* tetragonal Ca$_2$NbO$_4$ (#139): r2SCAN density 4.173 g/cm³, mean distance to the nearest neighbour 2.060 Å, lattice constant a 3.976 Å, lattice constant c 11.94 Å, mean distance from the Ca site to its 9 nearest neighbours 2.674 Å
* tetragonal MnPd$_7$ (#139): PBEsol density 11.50 g/cm³, mean distance to the nearest neighbour 2.729 Å, lattice constant a 5.458 Å, lattice constant c 7.755 Å, mean distance from the Pd site to its 12 nearest neighbours 2.733 Å